DFT results

DFT-r2SCAN run on sodium hexafluorostannate [P42/mnm] finished: average Bader volume of Na = 8.2 Å^3, average Bader volume of Sn = 9.3 Å^3, average Bader volume of F = 17.0 Å^3
DFT-r2SCAN run on Ca4Mg4Fe3H22 (calcium magnesium iron hydride) [P-43m] finished: ⟨q_Bader⟩(Ca) = 1.50 e, ⟨q_Bader⟩(Mg) = 1.68 e, ⟨q_Bader⟩(Fe) = 0.23 e, ⟨q_Bader⟩(H) = -0.61 e